Crystal & Space group & Case & Method & Remark & Defect formation energy at mid-gap [eV] \\
\hline
trigonal CdMg₂O₃ & #164 & substitutional Cl impurity at the O site, Wyckoff position 2d (1/3, 2/3, 0.81), most favorable growth conditions for the defect & r2SCAN with HSE06 band edges & further charges may be stable & 1.94 \\
orthorhombic Bi₂La₄S₉ & #62 & H in an interstitial position, under the most favorable growth conditions for the defect & r2SCAN+rVV10 with HSE06 band edges & - & 1.07 \\